Simulation summary

| Crystal | Space group | Case | Theory | Remark | Result |
|---|---|---|---|---|---|
| Ta(HI)(NH)I2(ads) on nitrogen-terminated ε-TaN(10-11) | - | - | RPBE//rev-vdW-DF2 | the same calculation in rev-vdW-DF2 missed its lab check; some starts fell apart, so it may be short-lived | ΔE_f [Ta(s), HI(g), NH3(g), H2(g) reference] -3.90 eV |
| LiMgPdSb | F-43m | crystal structure from r2SCAN | LAK | the lattice has imaginary phonons at 295 K in one or more functionals | ρ₀λ figure of merit in the constant-mean-free-path approximation 57.2 ×10⁻¹⁶ Ω m² |
| nitrogen substituting for oxygen in amorphous indium gallium zinc oxide (In:Ga:Zn = 5:1:6) | - | O site originally coordinated by Ga (1.83 Å), Zn (1.90 Å) and In (2.20 Å) | HISS | a learned potential made the glass; not checked against measurements, and a related check on crystals missed; one site in one model | incorporation energy of ½N2 into the O vacancy (initial charge 0, final charge -1, Fermi energy at the CBM, negative if exothermic) 1.04 eV; incorporation energy of ½N2 into the O vacancy (initial charge +2, final charge -1, Fermi energy at the CBM, negative if exothermic) 1.65 eV |
| one Ir atom on free-standing monolayer 1T-TiS2 with one S vacancy in the upper face | - | - | HSE06+rVV10 on r²SCAN+rVV10 geometries | not checked against measurements; assumes that the spin changes freely | top-to-bottom penetration barrier (E_b) from the as-landed adsorbed state 1.03 eV; through-sheet diffusion barrier from below, starting at the landing site 1.55 eV |
| F–Si(100)(2×1) with one Si–F bond per dimer atom | - | Cl atom (in BCl2; bonded to B; one of 2 alike) of reacted BCl3 (split into BCl2F (with F from the slab, with no bond to the surface) and Cl (on Si)), adsorbed at an areal density of 0.85/nm² | r²SCAN ΔSCF on r²SCAN+rVV10 geometries | its lab check passed, but had no case like this; other products may be lower | Cl 2p3/2 core ionization energy (relative to the vacuum level of the surface with no adsorbate, calibrated using one experimental peak) 206.08 eV |
| hydrogen-passivated Si0.5Ge0.5(100)-2×1 surface with a single H bonded to every dimer atom | - | etch step (*Ge)(*GeH)(*Si)SiH + H2O2(g) → (*Ge)(*GeH)SiH(OH) + *Si(OH) (H2O2 breaking the Si-Si back bond), reacting Si initially bonded to H (1.49 Å), Si (2.36 Å), Ge (2.40 Å) and Ge (2.45 Å), breaking the 2.36 Å bond, cell area 1.22 nm² | rev-vdW-DF2//r²SCAN+rVV10 | not checked against measurements; one random arrangement of the alloy | product energy minus the sum of the isolated reactant energies -3.98 eV |
| V_O + 2H defect complex in low-density amorphous InGaZnO4 (4.75 g cm⁻³) | - | - | HSE06 (relaxed in HSE06) | a learned potential made the glass; not checked against measurements; a larger cell would probably lower r2SCAN's barrier at some sites | H2 formation barrier standard deviation over sites (lowest single hop from two metal-bound H, defect charge 0) 0.30 eV; σ over sites of the lowest single-hop ΔE‡ for 2 M–H → M–H + OH at q = 0 0.43 eV |
| antipolar orthorhombic (Pbca) Hf0.5Zr0.5O2 with Al on 6.25% of the cation sites, Sc on 6.25% of the cation sites and compensating vacancies on 3.12% of the O sites | - | stress-free, one quasi-random Hf14Zr14Al2Sc2O62 cell | HSE06 on r²SCAN+rVV10 geometries | not checked against measurements; a more distorted form of the stress-free polar phase is lower | relative energy (polar Pca2_1 phase = 0) -6.7 meV per formula unit |
| surface reaction AlH2(N(CH3)2)(ads) → AlH2(ads) + N(CH3)2(ads) on RuAl(100) with Al termination | - | - | harmonic transition-state theory on optB88-vdW//rev-vdW-DF2 | the same calculation in rev-vdW-DF2 missed its lab check on barriers | log10 of the forward rate constant in s⁻¹ at 200 °C 1.6; log10 of the forward rate constant in s⁻¹ at 300 °C 3.6; log10 of the forward rate constant in s⁻¹ at 400 °C 5.0; log10 of the reverse rate coefficient in s⁻¹ per surface site at 300 °C, for unit coverages of the reacting species 9.4; log10 of the reactive sticking coefficient at 300 °C 0.0 |
| W(110) (clean surface) | - | HfCl4 adsorbed on a full inhibitor layer of CF3COOH (bound by CF3COOH → C2OF3* + O* + ½ H2; 3.4 per nm²), A = 1.48 nm² per cell | transition-state theory on optB88-vdW//r²SCAN+rVV10 | not checked against measurements; with estimated vibrations | Arrhenius activation energy for molecular desorption (250 °C) 1.09 eV; log10 of the rate coefficient for molecular desorption in s⁻¹ at 150 °C 5.4; log10 of the rate coefficient for molecular desorption in s⁻¹ at 250 °C 7.8; log10 of the rate coefficient for molecular desorption in s⁻¹ at 350 °C 9.5 |
| clean (1-102) face of α-phase Al2O3 | - | etch step HF(g) → F (on 1 Al) + H (on 1 O) (HF splitting its H-F bond, starting over Al and O), simulation cell of 1.22 nm² | r²SCAN+rVV10 | - | ZPE correction to the reaction energy (separated reactants → product) 0.12 eV |
| OH-terminated amorphous HfO2 (6.7 OH nm⁻²) | - | reaction [C6H5S]* + HfCl4 → Cl* + [C6H5S]HfCl3 at a full inhibitor layer of benzenethiol (bound by PhSH + OH* → C6H5S* + H2O; 4.2 per nm²), less one molecule per cell,, cell footprint 1.19 nm², gas pressure set to 10 Pa | transition-state theory on r²SCAN+rVV10 | not checked against measurements; from a constrained structure, not a true saddle; in the adsorbed product the ligand only bridges to the surface; one patch of a glass that a learned potential made; the products lie above the transition state; with estimated vibrations | log10 of the reverse rate constant in s⁻¹ at 250 °C 10.6 |